With HSE, we obtain for a Sn atom occupying a Fe lattice site in LiMgFeO3 (lithium magnesium iron oxide) [C2, monoclinic] (1 out of 8) (remark: doubtful: the k-mesh, or the interpolation on it, may be too coarse) a calculated highest occupied to lowest unoccupied eigenvalue gap of 0.068 eV.

Calculations on Bi substituting for Ag in chalcopyrite AgAlSe2 [I-42d] (1 in 8) with HSE yield a calculated highest occupied to lowest unoccupied eigenvalue gap of 0.933 eV.

With r²SCAN, we obtain for a S atom occupying an As lattice site (site 2 of 2) in CaAs2 (calcium arsenide) [P21/m, monoclinic] (1 out of 16) a calculated highest occupied to lowest unoccupied eigenvalue gap of 0.000 eV.

Calculations on an O atom occupying a S lattice site in ordered PtS0.5Se0.5 [P-4m2, tetragonal] (1 out of 8) with GGA-PBEsol yield a calculated highest occupied to lowest unoccupied eigenvalue gap of 0.156 eV.

With HSE06+D3(BJ), we obtain for a Sb atom occupying a Sn lattice site (next to 5 Se and 1 Te) in ordered SnSe1.5Te0.5 [Pm, monoclinic] (1 out of 8) a calculated highest occupied to lowest unoccupied eigenvalue gap of 0.000 eV.

With HSE06+D3(BJ), we obtain for Ag substituting for Zr in ZrS3 [P21/m] (1 in 8) a calculated highest occupied to lowest unoccupied eigenvalue gap of 0.584 eV, a M_tot per cell of 1 μ_B and a highest spin magnetic moment among all atomic sites of 0.177 μ_B.

Calculations on trirutile Ta2VO6 with OFR2 (remark: not the ground state) yield a calculated highest occupied to lowest unoccupied eigenvalue gap of 0.088 eV.

Calculations on the neutral Al self-interstitial in In2Al4P5Sb [P3m1, trigonal] (36-site supercell) with TASK (remark: doubtful: the moment doesn't fit the electron count, so bands are partly filled on this k-mesh) yield a calculated highest occupied to lowest unoccupied eigenvalue gap of 0.000 eV.